At the r2SCAN+rVV10+SOC level, ScPd2Ga (space group Fm-3m) shows a N(E) within ~0.4 eV of E_F of 0.479 states/eV per atom.
At the r2SCAN meta-GGA level, ordered Ta0.625Nb0.375W (space group Cmm2) shows a cell parameter a of 3.223 Å, a unit-cell parameter b of 4.589 Å and a c-axis lattice parameter of 36.29 Å.
According to HSE06+D3(BJ), HfTi2VSe8 (space group P2/m) (remark: doubtful: it includes the strain energy of another functional's geometry) has a formation energy per atom of -1.2 eV/atom.
At the r2SCAN meta-GGA level, the V_Zn (q = 0) defect (8-fold site) in BaMg6Zn4 (space group P-6m2) (simulation box of 33 atoms) shows a mean outward relaxation of the nearest neighbours around the defect of 0.022 Å and a maximum host-atom displacement Δr_max of 0.126 Å.
According to DFT (PBEsol), SrCuGe (space group P-6m2) (remark: doubtful) has a N(E) within ~0.4 eV of E_F of 0.573 states/eV per atom.
At the DFT-LDA level, the H_i (q = 0) defect in MgZr2Ti (space group P4/mmm) (simulation box of 36 atoms) shows a N(E) within ~0.4 eV of E_F of 0.884 states/eV per atom.
According to r2SCAN meta-GGA, CaZnSbH (space group R3m) has a computed energy gap of 0.5 eV.
At the MACE-MPA-0 (machine-learned potential) level, Hf2VSe6 (space group R-3) (remark: doubtful: it includes the strain energy of another functional's geometry) shows a formation energy per atom of -1.1 eV/atom.
According to mTASK, CdAs2 (space group P41212) has a computed direct band gap of 1.721 eV.
At the r2SCAN+D3(BJ) level, the B_O defect in YCu6O8 (space group Fm-3m) (1-in-32 replacement) (remark: doubtful: it includes the strain energy of another functional's geometry) shows an energy of substitution of 0.1 eV.
At the DFT (PBEsol) level, Mn2FeAs (space group F-43m) (remark: without LO-TO splitting) shows a highest-frequency Γ mode without LO–TO splitting of 268 cm⁻¹.
According to DFT (PBEsol), Ba6Os2N6O (space group R-3) has a cell parameter a of 7.992 Å and a c-axis lattice parameter of 16.93 Å.